Crystal, Case, Functional, Remark, Result
α-Al2O3, "complex formed by an O vacancy and an Al vacancy (V_O–V_Al), charge -1, atom: Al with 5 O at 1.74 to 2.04 Å, 2.1 Å from the defect", r²SCAN, -, Al Bader charge q (ground state) 2.49 e; Bader charge difference Δq of Al (defective minus pristine crystal) -0.02 e
bare AlN(10-10), "surface Al atom (bonded to 3 N, and to N of the adsorbate; 0.1 Å below the adsorbate-free surface's top heavy atom) beside reacted SiMe3(NMe2) (split into C4H12NSi (on Al and N) and CH3 (on Al)), coverage 1.08 per nm²", r2SCAN on r2SCAN+rVV10 geometries, other products may be lower, "ground-state QTAIM charge of Al 2.39 e; final-state Bader charge of Al, including the core-hole charge 2.69 e"